DFT results

* undercoordinated Si site (three C neighbors, one dangling bond) to which F has been added near the boundary between SiO2 and 4H-SiC(11-20), 0.8 Å into the 4H-SiC from interface 1: r2SCAN (remark: one site in one model; shallow levels aren't counted; a lower structure may be missing) stable charge state in the p-type limit (EF at the top of the 4H-SiC valence band) 1 e, thermodynamically stable charge state with the Fermi level at the 4H-SiC CBM 0.00 e